Computed values

With r2SCAN with HSE06's shift, we obtain for gallium-germanium-silicon-selenium glass (11 at.% Ga, 25 at.% Ge, 20 at.% Si and 44 at.% Se) (remark: a learned potential made the glass; this method failed a lab check: Tauc gap, between like materials) a theoretical E_Tauc of 1.24 eV. Calculations on Si25.4B11.4O53.7N9.5 glass with r2SCAN with HSE06's shift (remark: a learned potential made the glass) yield a theoretical E_Tauc of 5.74 eV and a n(633 nm) of 1.498. Calculations on SiTe4 glass with r2SCAN with HSE06's shift (remark: a learned potential made the glass; this method failed a lab check: Tauc gap, between like materials) yield a theoretical E_Tauc of 0.891 eV. Calculations on amorphous Si54La40Ti6 oxide with r2SCAN with HSE06's shift (remark: a learned potential made the glass) yield a theoretical E_Tauc of 5.29 eV and a n(633 nm) of 1.799. With r2SCAN with HSE06's shift, we obtain for B-Na-Si-Zn-O glass (cation ratio B:Na:Si:Zn = 58:18:18:6) (remark: a learned potential made the glass) a theoretical E_Tauc of 6.32 eV and a n(633 nm) of 1.517. With r2SCAN with HSE06's shift, we obtain for amorphous Ti88Pb12 oxide (remark: a learned potential made the glass) a theoretical E_Tauc of 3.87 eV and a n(633 nm) of 2.399. Calculations on Si-B-Zr-O glass (cation ratio Si:B:Zr = 50:45:5) with r2SCAN with HSE06's shift (remark: a learned potential made the glass) yield a theoretical E_Tauc of 6.52 eV and a n(633 nm) of 1.489. With r2SCAN with HSE06's shift, we obtain for Ge2As3Sb2Te3 glass (remark: a learned potential made the glass; this method failed a lab check: Tauc gap, between like materials) a theoretical E_Tauc of 0.558 eV.